First-principles data

1. CoNiPt2 (Pmmm): r²SCAN width of hyperbolic range 0.00 eV, mean interband ε2 from 800 to 2500 nm 45
2. hexagonal YZr3 (#194): r²SCAN width of hyperbolic range 0.00 eV, mean interband ε2 from 800 to 2500 nm 45